MACE-MPA-0 (machine-learned potential) run on NiAs2O6 [P-31m, trigonal], (0001) plane strained biaxially by +2% finished: energy relative to the unstrained cell = 10.95 meV/atom, mean in-plane stress, positive in tension = 8.274 GPa
GGA-PBEsol run on Ni2InSb [Pmn21, orthorhombic], under +1.8% shear between [001] and [010] finished: energy relative to the unstrained cell = 0.943 meV/atom, shear stress = 1.018 GPa
DFT-LDA run on V2WMoS8 [Pmm2], +0.75% biaxial strain in the (010) plane finished: energy relative to the unstrained cell = 1.439 meV/atom, mean in-plane stress, positive in tension = 1.944 GPa
GGA-PBEsol run on zinc-blende aluminium phosphide [F-43m, cubic], -1.5% uniaxial strain parallel to [001] finished: energy relative to the unstrained cell = 1.180 meV/atom, uniaxial stress, positive in tension = -1.203 GPa
EAM (force field) run on Fe8PtNi3 [P-3m1, trigonal], -1.5% uniaxial strain parallel to [0001] finished: energy relative to the unstrained cell = 1.955 meV/atom, uniaxial stress, positive in tension = -3.611 GPa
PET-OMat-S (machine-learned potential) run on Cd2SSe [C2/m], +1.5% biaxial strain in the (100) plane finished: energy relative to the unstrained cell = 2.723 meV/atom, mean in-plane stress, positive in tension = 1.266 GPa
MACE-MPA-0 (machine-learned potential) run on Ta3Nb2VN6 [P3, trigonal], (0001) plane strained biaxially by -1.2% finished: energy relative to the unstrained cell = 4.789 meV/atom, mean in-plane stress, positive in tension = -5.972 GPa
r²SCAN run on Ta3NbC4 [Pm-3m], +0.8% biaxial strain in the (001) plane (remark: doubtful: it includes the strain energy of another functional's geometry) finished: energy relative to the unstrained cell = 3.713 meV/atom
PET-OMat-S+D3(BJ) (machine-learned potential) run on Na2HCl [R-3m, rhombohedral], (10-10) plane strained biaxially by +0.5% finished: energy relative to the unstrained cell = 0.146 meV/atom, mean in-plane stress, positive in tension = 0.252 GPa
GGA-PBEsol run on SrPbTi2O6 [Pmm2], -2.25% biaxial strain in the (010) plane finished: energy relative to the unstrained cell = 10.86 meV/atom, mean in-plane stress, positive in tension = -6.614 GPa
GGA-PBE run on Ga2TeS [Ima2, orthorhombic], (001) plane strained biaxially by +0.75% finished: energy relative to the unstrained cell = 0.379 meV/atom, mean in-plane stress, positive in tension = 0.324 GPa
PET-OMat-S (machine-learned potential) run on Pb6S5Se [P-3m1, trigonal], (0001) plane strained biaxially by +2.4% finished: energy relative to the unstrained cell = 6.396 meV/atom, mean in-plane stress, positive in tension = 1.582 GPa
PET-OMat-S (machine-learned potential) run on baddeleyite (zirconium oxide), (001) plane strained biaxially by +1% finished: energy relative to the unstrained cell = 2.610 meV/atom, mean in-plane stress, positive in tension = 3.446 GPa
GGA-PBEsol run on Pt2In3Al [Cmmm, orthorhombic], -4.5% biaxial strain parallel to (001), zero out-of-plane strain (remark: doubtful) finished: energy relative to the unstrained cell = 75.21 meV/atom
PET-OMat-S (machine-learned potential) run on LaZn2 [P6/mmm], +1.5% shear strain between [1-100] and [0001] finished: energy relative to the unstrained cell = 0.180 meV/atom, shear stress = 0.172 GPa
PET-OMat-S (machine-learned potential) run on Ca2Ag3Ga3 [Pm, monoclinic], (010) plane strained biaxially by -1.5% finished: energy relative to the unstrained cell = 2.131 meV/atom, mean in-plane stress, positive in tension = -1.065 GPa
MACE-MPA-0 (machine-learned potential) run on Co5Pd2 [C2/m, monoclinic], (100) plane strained biaxially by +1.5% finished: energy relative to the unstrained cell = 5.284 meV/atom, mean in-plane stress, positive in tension = 4.404 GPa
MACE-MPA-0 (machine-learned potential) run on Pb5Se2Te3 [C2/m, monoclinic], +1% biaxial strain parallel to (001), zero out-of-plane strain finished: energy relative to the unstrained cell = 1.978 meV/atom, mean in-plane stress, positive in tension = 0.927 GPa
PET-OMat-S (machine-learned potential) run on M'-lutetium orthotantalate [P2/c, monoclinic], (001) plane strained biaxially by +1% (remark: doubtful: this method may have relaxed the cell to another structure than the given one) finished: energy relative to the unstrained cell = 2.022 meV/atom, mean in-plane stress, positive in tension = 2.554 GPa
CHGNet 0.3.0 (machine-learned potential) run on manganese monosulfide [R-3m, rhombohedral], (10-10) plane strained biaxially by +3% finished: energy relative to the unstrained cell = 9.109 meV/atom, mean in-plane stress, positive in tension = 2.690 GPa
GGA-PBEsol run on FeSb [Cmcm], -2.4% biaxial strain in the (001) plane (remark: doubtful) finished: energy relative to the unstrained cell = 13.93 meV/atom
MACE-MPA-0+D3(BJ) (machine-learned potential) run on LuScTa2O8 [P2, monoclinic], -3% uniaxial strain parallel to [001] finished: energy relative to the unstrained cell = 7.069 meV/atom, uniaxial stress, positive in tension = -6.184 GPa
PET-OMat-S+D3(BJ) (machine-learned potential) run on double perovskite barium yttrium niobate, uniaxially strained by +1.5% along [111], zero transverse strain finished: energy relative to the unstrained cell = 2.431 meV/atom, uniaxial stress, positive in tension = 3.301 GPa
DFT-LDA run on MgZnSe2 [R3m, rhombohedral], +1.5% biaxial strain parallel to (0001), zero out-of-plane strain finished: energy relative to the unstrained cell = 4.174 meV/atom, mean in-plane stress, positive in tension = 1.950 GPa